Relaxed structures from a DFT study of S on P's site at the In core of the Lomer edge dislocation in InP (F-43m)

They can include metastable forms and reference structures, such as a clean host or a free molecule. Learned potentials proposed many of the starting structures, and made any amorphous part.

The defect in the dipole's cell (In280P279S, net moment 0.6 μB), relaxed in r2SCAN:
560
Lattice="20.6708 -20.9767 -2.0937 20.6722 20.9767 2.0832 0 0 16.707" pbc="T T T"
In 20.703 -18.759 -0.006
P 22.861 -17.256 -0.007
P 18.733 -17.199 -0.005
In 21.267 -12.77 -0.006
In 25.4 -12.806 -0.006
In 17.207 -12.643 -0.008
In 13.133 -12.453 -0.003
P 27.555 -11.353 -0.007
P 23.351 -11.261 -0.006
P 19.282 -11.2 -0.006
P 11.022 -11.098 0
P 15.226 -11.09 -0.008
In 8.928 -6.92 0.016
In 13.116 -6.92 0.014
In 17.205 -6.834 0
In 21.212 -6.74 -0.005
In 25.366 -6.735 -0.006
In 29.589 -6.657 -0.007
In 33.798 -6.657 -0.008
P 11.022 -5.57 0.008
P 6.921 -5.435 0.008
P 15.123 -5.435 0.006
P 19.134 -5.225 -0.003
P 23.243 -5.223 -0.006
P 27.42 -5.175 -0.006
P 35.967 -5.176 -0.009
P 31.693 -5.068 -0.008
In 9.652 -1.231 -0.008
In 12.393 -1.231 -0.008
In 1.564 -0.761 0.001
In 5.718 -0.84 0.003
In 16.326 -0.84 0
In 20.481 -0.762 -0.004
In 24.69 -0.732 -0.005
In 38.698 -0.732 -0.01
In 28.961 -0.649 -0.007
In 34.428 -0.65 -0.008
P 20.229 -20.202 2.083
In 23.126 -15.782 2.082
In 19.007 -15.736 2.082
P 25.284 -14.317 2.081
P 21.115 -14.244 2.082
P 17.115 -14.076 2.08
In 19.305 -9.756 2.084
In 23.372 -9.759 2.082
In 27.553 -9.802 2.081
In 11.022 -9.695 2.088
In 15.228 -9.697 2.087
P 8.918 -8.332 2.092
P 13.125 -8.332 2.091
P 17.277 -8.255 2.086
P 25.457 -8.256 2.082
P 21.319 -8.22 2.083
P 29.621 -8.213 2.081
In 11.022 -4.128 2.092
In 7.055 -4.009 2.094
In 14.989 -4.009 2.092
In 18.907 -3.761 2.085
In 23.022 -3.736 2.083
In 27.269 -3.66 2.082
In 36.119 -3.661 2.08
In 31.694 -3.513 2.081
P 9.072 -2.582 2.082
P 12.972 -2.583 2.082
P 5.249 -2.276 2.089
P 16.795 -2.276 2.086
P 20.886 -2.216 2.084
P 25.049 -2.203 2.083
P 38.338 -2.203 2.078
P 29.364 -2.111 2.081
P 34.023 -2.112 2.081
In 8.51 2.004 2.086
In 13.535 2.004 2.084
In 4.212 2.186 2.088
In 17.833 2.186 2.084
In 22.013 2.218 2.083
In 26.096 2.255 2.083
In 37.292 2.254 2.079
In 29.915 2.757 2.083
In 33.469 2.753 2.079
P 11.023 3.203 2.085
P 6.465 3.606 2.085
P 15.581 3.605 2.083
P 19.855 3.72 2.084
P 23.983 3.777 2.082
P 27.808 4.074 2.083
P 35.576 4.07 2.079
P 31.694 4.47 2.081
In 8.946 8.008 2.087
In 13.099 8.008 2.086
In 17.316 8.17 2.085
In 21.449 8.207 2.083
In 25.509 8.336 2.079
In 29.583 8.524 2.081
P 11.023 9.602 2.086
P 15.161 9.623 2.086
P 19.365 9.715 2.084
P 23.433 9.778 2.082
P 27.49 9.887 2.078
In 25.511 14.144 2.087
In 17.35 14.242 2.085
In 21.504 14.237 2.085
P 19.473 15.754 2.084
P 23.582 15.751 2.084
In 20.702 -18.757 4.171
P 22.86 -17.256 4.17
P 18.732 -17.196 4.172
In 21.27 -12.771 4.171
In 25.401 -12.807 4.169
In 17.213 -12.65 4.172
In 13.133 -12.451 4.174
P 27.556 -11.354 4.169
P 23.353 -11.262 4.17
P 19.286 -11.203 4.172
P 11.022 -11.098 4.175
P 15.234 -11.101 4.173
In 8.944 -6.916 4.175
In 13.101 -6.916 4.173
In 17.199 -6.83 4.173
In 21.211 -6.74 4.171
In 25.366 -6.735 4.17
In 29.589 -6.657 4.169
In 33.798 -6.657 4.169
P 11.022 -5.545 4.175
P 6.927 -5.436 4.175
P 15.117 -5.436 4.173
P 19.133 -5.226 4.172
P 23.243 -5.223 4.171
P 27.421 -5.175 4.17
P 35.967 -5.176 4.168
P 31.693 -5.068 4.169
In 9.652 -1.226 4.174
In 12.392 -1.226 4.174
In 1.563 -0.761 4.177
In 5.719 -0.84 4.176
In 16.325 -0.84 4.173
In 20.481 -0.761 4.172
In 24.69 -0.732 4.172
In 38.698 -0.731 4.167
In 28.961 -0.648 4.17
In 34.428 -0.649 4.169
P 7.936 0.613 4.175
P 14.108 0.612 4.174
P 3.751 0.742 4.176
P 18.293 0.741 4.172
P 22.487 0.774 4.172
P 26.696 0.839 4.171
P 36.692 0.839 4.168
P 30.576 1.378 4.171
P 32.81 1.375 4.168
In 11.023 4.802 4.174
In 6.659 5.1 4.175
In 15.386 5.099 4.173
In 19.591 5.194 4.172
In 23.709 5.242 4.17
In 27.694 5.507 4.17
In 35.692 5.504 4.167
In 31.694 5.823 4.169
P 8.923 6.438 4.175
P 13.123 6.438 4.174
P 17.432 6.659 4.173
P 21.601 6.733 4.171
P 25.599 6.903 4.168
P 29.589 7.136 4.17
P 33.799 7.136 4.168
In 11.023 11.166 4.174
In 15.163 11.175 4.174
In 19.344 11.217 4.173
In 23.411 11.222 4.172
In 27.488 11.28 4.173
P 17.259 12.72 4.173
P 25.439 12.722 4.173
P 13.095 12.763 4.174
P 21.396 12.758 4.172
In 19.694 17.241 4.173
In 23.809 17.216 4.173
P 21.83 18.761 4.172
P 20.229 -20.202 6.259
In 23.125 -15.782 6.259
In 19.007 -15.735 6.262
P 25.282 -14.315 6.258
P 21.115 -14.244 6.261
P 17.115 -14.076 6.264
In 19.305 -9.756 6.259
In 23.372 -9.759 6.259
In 27.553 -9.802 6.257
In 11.022 -9.694 6.261
In 15.227 -9.697 6.259
P 8.919 -8.331 6.258
P 13.125 -8.331 6.256
P 17.277 -8.255 6.259
P 25.457 -8.256 6.258
P 21.319 -8.22 6.259
P 29.621 -8.213 6.257
In 11.022 -4.127 6.257
In 7.055 -4.009 6.256
In 14.989 -4.009 6.254
In 18.907 -3.761 6.259
In 23.022 -3.736 6.259
In 27.269 -3.66 6.258
In 36.119 -3.661 6.256
In 31.694 -3.513 6.257
P 9.072 -2.582 6.267
P 12.972 -2.582 6.267
P 5.249 -2.276 6.263
P 16.795 -2.276 6.26
P 20.886 -2.216 6.26
P 25.049 -2.204 6.26
P 38.338 -2.203 6.255
P 29.364 -2.111 6.258
P 34.023 -2.112 6.257
In 8.51 2.005 6.264
In 13.535 2.005 6.263
In 4.212 2.187 6.264
In 17.834 2.187 6.26
In 22.014 2.22 6.26
In 26.096 2.257 6.259
In 37.292 2.256 6.256
In 29.915 2.758 6.259
In 33.469 2.755 6.256
P 11.023 3.203 6.263
P 6.464 3.606 6.265
P 15.581 3.606 6.263
P 19.856 3.721 6.261
P 23.983 3.78 6.26
P 27.808 4.075 6.259
P 35.576 4.072 6.256
P 31.694 4.472 6.258
In 8.946 8.008 6.262
In 13.099 8.007 6.262
In 17.315 8.169 6.261
In 21.446 8.206 6.26
In 25.502 8.329 6.26
In 29.583 8.526 6.258
P 11.023 9.602 6.262
P 15.16 9.623 6.262
P 19.363 9.714 6.261
P 23.429 9.776 6.26
P 27.482 9.876 6.259
In 25.517 14.147 6.259
In 17.35 14.242 6.261
In 21.505 14.237 6.26
P 19.473 15.754 6.261
P 23.583 15.75 6.26
In 20.703 -18.758 8.348
P 22.861 -17.256 8.348
P 18.733 -17.199 8.349
In 21.267 -12.77 8.349
In 25.399 -12.805 8.347
P 27.555 -11.353 8.346
P 23.35 -11.261 8.348
P 19.282 -11.199 8.349
P 11.022 -11.098 8.349
In 8.928 -6.92 8.334
In 13.116 -6.92 8.333
In 17.205 -6.833 8.345
In 21.212 -6.74 8.347
In 25.366 -6.735 8.347
In 29.589 -6.657 8.346
In 33.798 -6.657 8.345
P 11.022 -5.569 8.34
P 6.921 -5.434 8.343
P 15.123 -5.434 8.341
P 19.134 -5.225 8.347
P 23.243 -5.223 8.347
P 27.42 -5.176 8.347
P 35.967 -5.176 8.344
P 31.693 -5.068 8.346
In 5.717 -0.839 8.348
In 16.326 -0.839 8.345
In 20.481 -0.761 8.348
In 24.69 -0.732 8.348
In 38.698 -0.731 8.343
In 28.961 -0.648 8.346
In 34.428 -0.649 8.345
P 18.294 0.742 8.349
P 22.487 0.774 8.348
P 26.695 0.839 8.347
P 36.693 0.839 8.344
P 30.576 1.378 8.347
P 32.81 1.375 8.344
In 11.023 4.805 8.35
In 15.388 5.103 8.35
In 19.591 5.194 8.35
In 23.709 5.242 8.35
In 27.695 5.507 8.348
In 35.692 5.504 8.345
In 31.694 5.823 8.346
P 21.601 6.733 8.349
P 29.589 7.136 8.346
P 33.799 7.136 8.345
In 19.344 11.217 8.349
In 23.411 11.222 8.347
In 27.489 11.28 8.345
P 17.259 12.72 8.35
P 25.439 12.722 8.345
P 21.396 12.758 8.348
In 19.694 17.241 8.349
In 23.809 17.216 8.346
P 21.83 18.761 8.348
In 17.207 -12.642 8.352
In 13.133 -12.453 8.35
P 15.226 -11.09 8.355
In 9.651 -1.23 8.357
In 12.393 -1.231 8.357
In 1.563 -0.761 8.352
P 7.938 0.61 8.357
P 14.106 0.609 8.355
P 3.751 0.742 8.353
In 6.657 5.104 8.351
P 8.922 6.44 8.351
P 13.123 6.44 8.351
P 17.434 6.662 8.35
P 25.599 6.903 8.352
In 11.023 11.166 8.351
In 15.164 11.175 8.35
P 13.095 12.763 8.351
P 20.229 -20.203 10.437
In 23.125 -15.782 10.436
In 19.007 -15.736 10.437
P 25.282 -14.314 10.435
P 21.114 -14.244 10.437
P 17.115 -14.078 10.438
In 19.3 -9.754 10.438
In 23.369 -9.758 10.436
In 27.552 -9.801 10.435
In 11.022 -9.712 10.441
In 15.219 -9.689 10.442
P 8.939 -8.314 10.434
P 13.105 -8.314 10.433
P 25.455 -8.256 10.435
P 17.27 -8.25 10.438
P 21.315 -8.218 10.437
P 29.621 -8.213 10.434
In 11.022 -4.094 10.355
In 7.039 -4.013 10.421
In 15.006 -4.013 10.42
In 18.909 -3.762 10.435
In 23.022 -3.737 10.436
In 27.269 -3.66 10.435
In 36.119 -3.661 10.433
In 31.694 -3.514 10.434
P 5.246 -2.272 10.439
P 16.798 -2.272 10.436
P 20.886 -2.215 10.437
P 25.049 -2.204 10.436
P 38.339 -2.203 10.432
P 29.364 -2.111 10.434
P 34.023 -2.112 10.434
In 8.509 2.013 10.439
In 13.536 2.013 10.438
In 4.212 2.186 10.441
In 17.833 2.186 10.437
In 22.013 2.218 10.437
In 26.096 2.255 10.436
In 37.292 2.254 10.432
In 29.915 2.756 10.435
In 33.47 2.753 10.432
P 11.023 3.207 10.44
P 6.462 3.61 10.441
P 15.583 3.61 10.439
P 19.855 3.72 10.438
P 23.983 3.777 10.437
P 27.808 4.073 10.435
P 35.576 4.07 10.432
P 31.694 4.47 10.434
In 8.946 8.009 10.44
In 13.1 8.009 10.439
In 17.317 8.171 10.438
In 21.45 8.207 10.438
In 25.508 8.336 10.44
In 29.583 8.524 10.435
P 11.023 9.602 10.439
P 15.162 9.624 10.439
P 19.366 9.716 10.438
P 23.433 9.779 10.438
P 27.49 9.887 10.44
In 25.511 14.144 10.431
In 17.35 14.241 10.438
In 21.504 14.237 10.436
P 19.473 15.754 10.437
P 23.582 15.751 10.435
P 9.062 -2.592 10.46
P 12.982 -2.593 10.46
In 20.703 -18.759 12.525
P 22.861 -17.256 12.524
P 18.733 -17.199 12.525
In 21.267 -12.77 12.525
In 25.399 -12.805 12.524
In 17.209 -12.645 12.526
In 13.136 -12.459 12.527
P 27.554 -11.353 12.523
P 23.35 -11.261 12.524
P 19.282 -11.2 12.525
P 11.022 -11.107 12.528
P 15.227 -11.095 12.527
In 8.88 -6.95 12.528
In 13.164 -6.95 12.527
In 17.194 -6.832 12.527
In 21.205 -6.74 12.525
In 25.363 -6.735 12.524
In 29.588 -6.657 12.523
In 33.799 -6.657 12.522
S 11.022 -5.548 12.528
P 6.93 -5.41 12.529
P 15.114 -5.41 12.527
P 19.124 -5.224 12.526
P 23.238 -5.224 12.524
P 27.419 -5.176 12.524
P 35.969 -5.176 12.521
P 31.693 -5.068 12.522
In 9.655 -1.211 12.528
In 12.389 -1.212 12.528
In 1.563 -0.761 12.53
In 5.718 -0.841 12.529
In 16.326 -0.841 12.527
In 20.481 -0.762 12.525
In 24.69 -0.732 12.525
In 38.698 -0.732 12.52
In 28.961 -0.649 12.523
In 34.428 -0.65 12.522
P 7.934 0.617 12.528
P 14.11 0.616 12.527
P 3.752 0.741 12.53
P 18.293 0.741 12.526
P 22.486 0.774 12.525
P 26.695 0.838 12.524
P 36.693 0.838 12.521
P 30.576 1.377 12.524
P 32.809 1.374 12.521
In 11.023 4.806 12.528
In 6.657 5.105 12.529
In 15.388 5.105 12.527
In 19.591 5.194 12.526
In 23.709 5.241 12.525
In 27.694 5.504 12.524
In 35.692 5.501 12.521
In 31.694 5.819 12.522
P 8.922 6.441 12.528
P 13.123 6.441 12.527
P 17.434 6.662 12.527
P 21.602 6.733 12.526
P 25.599 6.901 12.526
P 29.589 7.133 12.522
P 33.798 7.133 12.521
In 11.023 11.167 12.528
In 15.165 11.175 12.528
In 19.347 11.218 12.526
In 23.416 11.224 12.526
In 27.497 11.288 12.528
P 17.262 12.721 12.527
P 25.446 12.727 12.524
P 13.096 12.763 12.528
P 21.401 12.759 12.526
In 19.694 17.24 12.525
In 23.807 17.215 12.522
P 21.83 18.762 12.525
P 20.229 -20.203 14.613
In 23.125 -15.782 14.612
In 19.007 -15.736 14.613
P 25.282 -14.315 14.612
P 21.114 -14.244 14.613
P 17.115 -14.078 14.613
In 19.3 -9.754 14.613
In 23.369 -9.759 14.613
In 27.552 -9.802 14.611
In 11.022 -9.712 14.614
In 15.219 -9.689 14.611
P 8.939 -8.314 14.623
P 13.105 -8.314 14.621
P 17.271 -8.25 14.615
P 25.455 -8.256 14.612
P 21.315 -8.218 14.613
P 29.621 -8.213 14.611
In 7.04 -4.014 14.636
In 15.005 -4.014 14.634
In 18.908 -3.762 14.616
In 23.022 -3.737 14.613
In 27.269 -3.66 14.612
In 36.119 -3.661 14.61
In 31.694 -3.514 14.611
P 9.062 -2.593 14.596
P 12.982 -2.594 14.596
P 5.246 -2.273 14.619
P 16.797 -2.273 14.616
P 20.886 -2.216 14.614
P 25.048 -2.204 14.613
P 38.339 -2.203 14.608
P 29.364 -2.111 14.611
P 34.023 -2.112 14.61
In 8.509 2.013 14.618
In 13.536 2.013 14.616
In 4.212 2.186 14.619
In 17.833 2.186 14.614
In 22.013 2.218 14.614
In 26.096 2.255 14.613
In 37.292 2.254 14.609
In 29.915 2.756 14.613
In 33.47 2.752 14.609
P 11.023 3.207 14.616
P 6.462 3.61 14.617
P 15.583 3.61 14.615
P 19.855 3.72 14.615
P 23.983 3.777 14.613
P 27.809 4.073 14.613
P 35.576 4.07 14.609
P 31.694 4.47 14.611
In 8.946 8.009 14.617
In 13.1 8.009 14.616
In 17.317 8.171 14.616
In 21.449 8.207 14.614
In 25.506 8.333 14.613
In 29.58 8.517 14.612
P 11.023 9.602 14.616
P 15.162 9.624 14.616
P 19.366 9.716 14.615
P 23.433 9.778 14.613
P 27.489 9.882 14.612
In 25.522 14.145 14.613
In 17.354 14.242 14.615
In 21.511 14.238 14.614
P 19.478 15.753 14.614
P 23.592 15.753 14.613
In 11.022 -4.096 14.7
P 7.939 0.609 16.7
P 14.106 0.609 16.699
P 3.751 0.742 16.707
P 18.293 0.742 16.702
P 22.486 0.773 16.702
P 26.695 0.838 16.701
P 36.693 0.838 16.698
P 30.576 1.377 16.701
P 32.81 1.374 16.698
In 11.023 4.804 16.706
In 6.657 5.104 16.706
In 15.388 5.104 16.704
In 19.591 5.194 16.703
In 23.709 5.241 16.701
In 27.694 5.504 16.701
In 35.692 5.501 16.698
In 31.694 5.819 16.7
P 8.922 6.44 16.705
P 13.123 6.44 16.704
P 17.434 6.662 16.704
P 21.602 6.733 16.702
P 25.599 6.901 16.701
P 29.589 7.133 16.701
P 33.799 7.133 16.7
In 11.023 11.167 16.705
In 15.165 11.175 16.704
In 19.347 11.218 16.703
In 23.416 11.224 16.701
In 27.497 11.288 16.697
P 17.262 12.721 16.703
P 25.446 12.727 16.701
P 13.096 12.763 16.705
P 21.4 12.759 16.702
In 19.694 17.24 16.703
In 23.808 17.215 16.704
P 21.831 18.761 16.702
